DFT results

Within DFT (PBEsol), the band of the antisymmetric deformation of CH3 bonded to C (2 modes per cell) at the reacting site after the step O-H* + SiMe3(OEt) → O-SiMe2(OEt)* + CH4 on low-cristobalite SiO2(101) (single-silanol coverage: 4.9 nm⁻²) (slab model with a cell area of 1.6 nm²) (remark: not checked against measurements; the product may have lower forms; rough, from few k-points) is found to have an absolute IR intensity A per cell (E ∥ surface, both directions summed) of 7.6 km/mol.